According to GGA-PBE, HfTaNb2Si4 [Pmmm, #47] has an electronic density of states near the Fermi level (within about 0.2 eV) of 0.465 states/eV per atom.